- aqueous [Au(C2O4)(OH)(H2O)], square planar, singlet, ligand bound by 2 carboxyl O; ligand, in any protonation state: oxalate: B3LYP-D4/C-PCM with no outer waters highest vibrational wavenumber in the harmonic approximation 3752 cm⁻¹
- Fe(C₇H₃NO₄)(H₂O)₃⁺ (aq), distorted octahedral, sextet, ligand bound by 2 carboxyl O and 1 ring N; ligand, in any protonation state: dipicolinate: B3LYP-D4/C-PCM with no outer waters highest vibrational wavenumber in the harmonic approximation 3810 cm⁻¹
- [Sb(C₄H₄O₆)(OH)(H₂O)] dissolved in water, seesaw, singlet, ligand bound by 1 alcohol O and 1 carboxyl O, protonated at alcohol O and carboxyl O; ligand, in any protonation state: L-tartrate: B3LYP-D4/C-PCM with no outer waters highest vibrational wavenumber in the harmonic approximation 3815 cm⁻¹
- [BF(OH)₂] dissolved in water, trigonal planar, singlet: B3LYP-D4/C-PCM with no outer waters highest vibrational wavenumber in the harmonic approximation 3809 cm⁻¹
- aqueous [TiCl(OH)₄]⁻ ion, trigonal bipyramidal, singlet: B3LYP-D4/C-PCM with no outer waters highest vibrational wavenumber in the harmonic approximation 3791 cm⁻¹
- aqueous [Ru(OH)₄(H₂O)₂]⁻ ion, octahedral, doublet: B3LYP-D4/C-PCM with no outer waters highest vibrational wavenumber in the harmonic approximation 3804 cm⁻¹
- [GeF₆]2- in aqueous media, octahedral, singlet: B3LYP-D4/C-PCM with no outer waters highest vibrational wavenumber in the harmonic approximation 572 cm⁻¹
- aqueous [Ge(C₆H₄O₂)(OH)₃]⁻ ion, trigonal bipyramidal, singlet, ligand bound by 2 phenolic O; ligand, in any protonation state: catecholate: B3LYP-D4/C-PCM with no outer waters highest vibrational wavenumber in the harmonic approximation 3810 cm⁻¹
- [Zn(C₆H₅N₃)(H₂O)₅]2+ in water, octahedral, singlet, ligand bound by 1 ring N, protonated at ring N; ligand, in any protonation state: benzotriazole: B3LYP-D4/C-PCM with no outer waters highest vibrational wavenumber in the harmonic approximation 3828 cm⁻¹
- [Ce(C₂H₄NO₂)(H₂O)₇]2+ in water, tricapped trigonal prismatic, doublet, ligand bound by 2 carboxyl O; ligand, in any protonation state: glycinate: B3LYP-D4/C-PCM with no outer waters highest vibrational wavenumber in the harmonic approximation 3840 cm⁻¹
- Cu(NH₂OH)(H₂O)₃⁺ (aq), roughly seesaw, singlet, ligand bound by 1 amine N, protonated at O on N; ligand, in any protonation state: hydroxylamine: B3LYP-D4/C-PCM with no outer waters highest vibrational wavenumber in the harmonic approximation 3844 cm⁻¹
- [MoF(OH)₅]2- in aqueous media, octahedral, triplet: B3LYP-D4/C-PCM with no outer waters highest vibrational wavenumber in the harmonic approximation 3794 cm⁻¹
- aqueous [Co(C₆H₅O₇)(H₂O)₃]⁻ ion, octahedral, quartet, ligand bound by 1 alcohol OH and 2 carboxyl O, protonated at coordinated alcohol O; ligand, in any protonation state: citrate: B3LYP-D4/C-PCM with no outer waters highest vibrational wavenumber in the harmonic approximation 3829 cm⁻¹
- aqueous [Ti(C2O4)2(OH)2]²⁻, distorted octahedral, singlet, ligand bound by 4 carboxyl O; ligand, in any protonation state: oxalate: B3LYP-D4/C-PCM with no outer waters highest vibrational wavenumber in the harmonic approximation 3798 cm⁻¹
- [Al(H₂NSO₃)(H₂O)₅]2+ in water, octahedral, singlet, ligand bound by 1 sulfuryl O; ligand, in any protonation state: sulfamate: B3LYP-D4/C-PCM with no outer waters highest vibrational wavenumber in the harmonic approximation 3808 cm⁻¹
- aqueous [Ru(OH)5(H2O)]⁻, octahedral, triplet: B3LYP-D4/C-PCM with no outer waters highest vibrational wavenumber in the harmonic approximation 3804 cm⁻¹